Benchmark for Nd2MgTiO6 (P21/c)

### Static dielectric constant
| source | value | notes |
|---|---|---|
| r²SCAN | 24 | calculated |
| experiment | 26 | ceramic, microwave frequency |